Simulation summary

Formula	Space group	Functional	Enthalpy of mixing ΔH_mix from the P2/c end members MgWO4 and MgTeO4 [meV/atom]
Mg2WTeO8	P2	RPA@r2SCAN	-1.986